Computed values

crystal & symmetry & case & functional & computed max. energy gap near E$_{F}$ [eV] & computed gap between the highest occupied and lowest unoccupied levels [eV] \\
\hline
rhombohedral GaO$_{4}$TlZn & R3m & V$_\text{O}^{0}$ center (next to 1 Zn), calculated in a cell of 28 atoms & RPBE & 1.034 & 1.034 \\
rhombohedral GaIn$_{2}$O$_{6}$Sc & R3 & In$_\text{Ga}^{0}$ center, calculated in a cell of 40 atoms & GGA-PBEsol & 2.362 & 2.362 \\